DFT results

atomic C adlayer on Ir(111), supercell area of 1.03 nm²
functional: rev-vdW-DF2
E_f per adsorbate at 1.0 nm⁻² (average, referenced to CH4(g) and H2(g)): 1.38 eV
E_f per adsorbate at 3.9 nm⁻² (average, referenced to CH4(g) and H2(g)): 1.53 eV
E_f per adsorbate at 5.8 nm⁻² (average, referenced to CH4(g) and H2(g)): 1.76 eV
E_f per adsorbate at 6.8 nm⁻² (average, referenced to CH4(g) and H2(g)): 1.87 eV
E_f per adsorbate at 7.8 nm⁻² (average, referenced to CH4(g) and H2(g)): 2.01 eV
E_f per adsorbate at 9.7 nm⁻² (average, referenced to CH4(g) and H2(g)): 2.28 eV

the gas-phase dissociative ionization e⁻ + AlBr3(C2H4) → AlBr3 + C2H4⁺ + 2 e⁻
functional: B2GP-PLYP-D3(BJ)//ωB97X-D3(BJ)
remark: not checked against measurements
thermodynamic threshold (T = 0 K): 10.78 eV

gas-phase dissociation SnH3(tBu) → SnH3 + tBu
functional: B2GP-PLYP-D3(BJ)//ωB97X-D3(BJ)
remark: not checked against measurements
bond dissociation energy at 0 K: 2.54 eV

a free-standing (111) film of 4 cation layers cut from monoclinic (P21/c) HfO2, bare
functional: LDA on r2SCAN+rVV10 geometries
remark: not checked against measurements
surface energy γ (mean of both faces): 1.65 J/m^2
ΔE vs. bulk monoclinic (P21/c): 625.5 meV per cation
magnitude of the vacuum-level step across the film: 0.00 eV